DFT results

- LaTi₂₆Tc₂₇ (Pm3̄m): r2SCAN meta-GGA rigidity modulus 75 GPa, E-modulus 201 GPa
- LaNiSb₂ (P4/nmm): r2SCAN meta-GGA formation energy per atom -0.8 eV atom⁻¹
- YB₄ (P4/mbm), (111) surface: r2SCAN meta-GGA workfunction 3.1 eV [experiment: YB4 (phase not stated): work function 3.45 eV (1890 K, effective work function, approximate, thermionic emission)]
- Cu₅O₆ (C2/m): r2SCAN+U+rVV10 density ρ 5.94 g cm⁻³, ΔE vs. competing phases 90 meV/atom, total density of states (TDOS) at EF 0.14 per eV per atom
- Fe₂Co₄ZnAl (P4/mmm), (111) surface: r2SCAN meta-GGA workfunction 4.3 eV
- Zr2O (P63/mmc): r2SCAN meta-GGA formation energy per atom -1.8 eV atom⁻¹
- LiBTeO₅ (C2/c): r2SCAN meta-GGA magnetic moment 0.0 Bohr magnetons per atom
- MgReCN (P6₃mc): DD-RSH-CAM with spin-orbit coupling calculated energy by which the lowest direct gap exceeds the band gap with the DD-RSH-CAM functional 1.53 eV
- Ta₃W₂Au₂ (I4/mmm): r2SCAN meta-GGA density ρ 18.13 g cm⁻³, ΔE vs. competing phases 15 meV/atom, cohesive energy (E_coh) 6.80 eV atom⁻¹, total density of states (TDOS) at EF 0.45 per eV per atom
- inverse spinel MgFe₂O₄ (P4₁22), (001) surface: the study of adsorption in HSE06 (starting from r2SCAN's structures) E_ads(H) from HSE06 -2.46 eV
- AgAl₅S₈ (F4̄3m), interstitial H atom: the study of a defect (r2SCAN, against HSE06's band edges) ΔEf of the defect at midgap under optimal growth conditions for its formation 1.98 eV
- Mn3FeAl4 (P4/mmm): r2SCAN meta-GGA rigidity modulus 69 GPa, E-modulus 170 GPa
- Li₃Al₃SiTe₄Se₄ (P2): r2SCAN+rVV10 density ρ 3.95 g cm⁻³, ΔE vs. competing phases 32 meV/atom, cohesive energy (E_coh) 3.65 eV atom⁻¹
- BaS (P6₃/mmc): r2SCAN meta-GGA magnetic moment 0.0 Bohr magnetons per atom
- SrSi₆N₈ (Imm2): r2SCAN meta-GGA compression modulus 162 GPa
- Zn₂₃Be₂S₂₄ (P1), (011̄) surface: r2SCAN meta-GGA surface energy γ 0.5 J/m2
- half-Heusler ZrPtPb: HSE06 hybrid DFT calculated bandgap 1.1 eV
- Ca₃Sc₈In₃S₁₆ (R3̄m): r2SCAN+rVV10 magnetic moment 0.0 Bohr magnetons per atom
- Sn₃As₂O (Cm): r2SCAN meta-GGA rigidity modulus 21 GPa, E-modulus 54 GPa
- GeOsS (P21/c): r2SCAN+rVV10 compression modulus 172 GPa
- Sn₃(SO₄)₂(SeO₄)₄ (P1̄): r2SCAN+rVV10 interband spacing to the next-higher band at the electron band edge 1.54 eV, minimum energy spacing between the highest and second-highest valence bands near the band edge 0.00 eV, smallest principal effective mass of holes 5.22 m_e, hole effective mass in the heaviest direction 15.74 m_e, energy separation between the VBM and the opposite-spin valence band edge 0.00 eV, vertical energy spacing from the valence band edge to the next band below 0.06 eV
- Ti9Pt2C8 (R-3m): r2SCAN meta-GGA density ρ 7.23 g cm⁻³, ΔE vs. competing phases 42 meV/atom, cohesive energy (E_coh) 6.96 eV atom⁻¹, total density of states (TDOS) at EF 0.41 per eV per atom
- Ga₃Si₆N₁₁ (P6̄2m): r2SCAN meta-GGA atomic volume 12 Å³/atom
- TlGa₂(OH)₆F₃ (P3̄c1): HSE06+D3 calculated bandgap 4.3 eV
- SiTe2 (I-42d): r2SCAN meta-GGA atomic volume 69 Å³/atom
- Ra₆AgS₅ (P3̄m1), (011̄3) surface: r2SCAN+rVV10 surface energy γ 0.5 J/m2
- spessartine (Mn₃Al₂Si₃O₁₂), (100) surface: r2SCAN+U (remark: may be polar) surface energy γ 1.7 J/m2
- TaWB₂ (P2₁/m), (210) surface: r2SCAN meta-GGA (remark: on (210), N next to Ta, H to B, Ta and W) dissociative chemisorption energy of NH₃ with fragments on neighbouring sites at the r²SCAN level -1.43 eV
- Ba₂CaSi₂O₅Br₄ (P42₁2): r2SCAN meta-GGA atomic volume 25 Å³/atom
- MgZnTe2 (I-42d): HSE06 with spin-orbit coupling where it matters, at 300 K valence-band DOS effective mass md* from HSE06 0.85 m_e
- MnV₂O₇ (Pa3̄): r2SCAN+U compression modulus 44 GPa
- Sc₂Cd₃Sn₃ (P6₃/mcm): r2SCAN meta-GGA formation energy per atom -0.2 eV atom⁻¹